Computed values

Ge4SSe3 in Pm / rSCAN / electron band mass: 0.25 mₑ
W3MoS3Se5 in P3m1 / PBE+D3(BJ) / electron band mass: 0.64 mₑ
Ge2N2O in Cmc21, (010) plane strained biaxially by -3%, remaining dimensions unchanged / revPBE+D3(BJ) / electron band mass: 0.34 mₑ
Mg3SnZn2O6 in Cm / DFT (PBEsol) / electron band mass: 0.44 mₑ